Simulation summary

Within ωB97X-D3(BJ), the transition state of the gas-phase ligand exchange Rh(acac)(cod) + AlI3 → Rh(cod)I + Al(acac)I2 (singlet path, step 2 of 2; acac: acetylacetonate, cod: 1,5-cyclooctadiene) is found to have a Rh-O bond length (bond that breaks during the reaction) of 2.15 Å, a bond order (Mayer) of the Rh–O bond broken on going from reactants to products of 0.24, an Al-I bond length (bond that breaks during the reaction) of 2.58 Å, a bond order (Mayer) of the Al–I bond broken on going from reactants to products of 0.75, a Rh-I internuclear distance for the bond formed in going from reactants to products of 2.71 Å and a bond order (Mayer) of the Rh–I bond formed on going from reactants to products of 0.56.